Calculated properties

4H-SiC [P63mc], interstitial Mo, 4H polytype, charge +1, spin 1/2, about C3v symmetry, nucleus: Mo with 6 Si at 2.19 to 2.57 Å and 6 C at 2.19 to 2.31 Å, part of the defect and with the most spin by PBEsol on HSE06 geometries (remark: transition-metal guests' couplings missed their lab check; the orbital term is left out, and may be large) -> ⁹⁵Mo Fermi contact coupling 36.3 MHz, molybdenum-95 axial hyperfine coupling b (A∥ = a + 2b) -17.7 MHz
rutile germanium dioxide [P4_2/mnm], Mo-on-Ge substitution, charge 0, spin 1, about D2h symmetry, nucleus: Mo with 6 O at 1.97 to 1.99 Å, part of the defect and with the most spin by DD-PBE0 on HSE06 geometries (remark: transition-metal guests' couplings missed their lab check; the orbital term is left out, and may be large) -> ⁹⁵Mo Fermi contact coupling 78.8 MHz, molybdenum-95 axial hyperfine coupling b (A∥ = a + 2b) -14.1 MHz
wurtzite AlN [P63mc], Mo on Al's site, charge 0, spin 1/2, about Cs symmetry, nucleus: Mo with 5 N at 1.98 to 2.63 Å, part of the defect and with the most spin by HSE06 (remark: transition-metal guests' couplings missed their lab check; the ground state is unsure; the orbital term is left out, and may be large) -> ⁹⁵Mo Fermi contact coupling 75.8 MHz, molybdenum-95 axial hyperfine coupling b (A∥ = a + 2b) 26.6 MHz
rutile titanium dioxide, Mo-on-Ti substitution, charge 0, spin 1, about C2h symmetry, nucleus: Mo with 6 O at 1.97 to 2.05 Å, part of the defect and with the most spin by r2SCAN on HSE06 geometries (remark: transition-metal guests' couplings missed their lab check; the orbital term is left out, and may be large) -> ⁹⁵Mo Fermi contact coupling 70.9 MHz, molybdenum-95 axial hyperfine coupling b (A∥ = a + 2b) -13.4 MHz